First-principles data

1. Na₃NbSe₂Te₂ in Fmm2, no. 42: r2SCAN hole effective mass (harmonic mean over directions) 0.517 m_e
2. TlIF₆ in R3̄m, no. 166: WC hole effective mass (harmonic mean over directions) 4.553 m_e
3. Ag₃AlGa₂S₆ in P31c, no. 159, +2.4% uniaxial strain along [11-20]: PBEsol (remark: doubtful) hole effective mass (harmonic mean over directions) 0.632 m_e
4. ordered In₀.₅Ga₀.₅N in P3̄m1, no. 164: PBEsol (remark: doubtful) hole effective mass (harmonic mean over directions) 0.662 m_e